First-principles data

## MgSe2 in Pnnm, (001) surface, ending in half a plane of MgSe2 over MgSe2, from the bulk band edges
DFT-HSE06 results
VBM depth below vacuum: 5.8 eV

## TiUBaO₆ in P2₁/c, monoclinic, (100) surface plane, Ba-terminated, with O beneath, from the bulk band edges
DFT-r2SCAN results
VBM depth below vacuum: 4.0 eV

## LiMgInMo3O12 in P-1, (01-1) surface, ending in 3 O over 2 O and LiMgInO, from the bulk band edges
DFT-HSE06 results
VBM depth below vacuum: 8.3 eV

## TiBi₁₂O₂₀ in I23, cubic, (110) surface plane, terminated by a half layer of Bi, with 3 O beneath, from the bulk band edges
DFT-HSE06 results
VBM depth below vacuum: 6.1 eV

## KPrS2 in R-3m, (10-14) surface, ending in S over KPr, from the bulk band edges
DFT-HSE06 results
remark: 4f levels left out
VBM depth below vacuum: 5.5 eV

## TaMnCa₂O₆ in P2₁/m, monoclinic, (010) surface plane, Ca₂O₂-terminated, with 2 O beneath, from the bulk band edges
DFT-HSE06 results
VBM depth below vacuum: 4.2 eV

## AlMgBO₄ in Pnma, orthorhombic, (100) surface plane, Mg-terminated, with 2 O beneath, from the bulk band edges
DFT-r2SCAN results
VBM depth below vacuum: 5.7 eV

## ZnCaO₂ in Pna2₁, orthorhombic, (110) surface plane, O-terminated, with Zn, O and Ca beneath, from the bulk band edges
DFT-HSE06 results
VBM depth below vacuum: 5.8 eV

## Cu₃SrO₄ in Cmmm, orthorhombic, (111) surface plane, O-terminated, with Cu, O and SrCu beneath, from the bulk band edges
DFT-HSE06 results
VBM depth below vacuum: 5.5 eV

## ZrAg₂Te₃ in C2/m, monoclinic, (100) surface plane, Ag-terminated, with Te beneath, from the bulk band edges
r²SCAN+rVV10 results
VBM depth below vacuum: 4.7 eV

## C₅H₈O₅Zn in P2₁/c, monoclinic, (100) surface plane, H-terminated, with H beneath, from the bulk band edges
DFT-HSE06 results
VBM depth below vacuum: 7.1 eV

## Sn₅Se₄ in P2₁/c, monoclinic, (101̄) surface plane, Se-terminated, with Sn and Sn beneath, from the bulk band edges
r²SCAN+rVV10 results
VBM depth below vacuum: 5.2 eV

## MgTeO₄ in P2/c, monoclinic, (111̄) surface plane, O-terminated, with O and O beneath, from the bulk band edges
DFT-HSE06 results
VBM depth below vacuum: 8.8 eV

## Ag₄P₂S₇ in C2/c, monoclinic, (110) surface plane, S-terminated, with Ag and 2 S beneath, from the bulk band edges
DFT-HSE06 results
VBM depth below vacuum: 6.5 eV

## hexagonal lanthanum oxide, (101̄0) surface plane, terminated by a half layer of O, with LaO beneath, from the bulk band edges
DFT-r2SCAN results
VBM depth below vacuum: 4.8 eV

## B-vanadium pentoxide, (100) surface plane, O-terminated, with V beneath, from the bulk band edges
DFT-HSE06 results
VBM depth below vacuum: 9.7 eV